DFT results

elemental ruthenium (Ru) (P6<sub>3</sub>/mmc), cleavage along a (0001) plane doped with Nb at Ru sites, Nb coverage 3.95 atoms nm⁻² or 1 per 4 primitive 1×1 cells, no net cell charge, cleavage through a 2.13 Å interlayer gap; r2SCAN meta-GGA (remark: this method missed its lab check); change in relaxed ideal work of fracture per Nb atom (energy at the new surface minus that in the bulk, negative if embrittling): -0.20 eV; relative change in relaxed work of separation with respect to the pure crystal: -2.2 %